MACE-MPA-0 (machine-learned potential) predicts that Al2InGa5As7Sb [Pm] (-1% uniaxial strain along [001]) has a volume of 24.9 Å³ per atom.
r2SCAN+D3(BJ) predicts that Xe [Im-3m] has a volume of 62.9 Å³ per atom.
rev-vdW-DF2 predicts that tetragonal RuCeSbO [#129] (on the lattice of CeRuAsO) has a magnetic moment of 0.14 μB per atom.
rVV10 predicts that triclinic C17H15NO4 [#1] (-2% biaxial strain in the (001) plane) has a strain normal to the (001) plane of 3.200 %.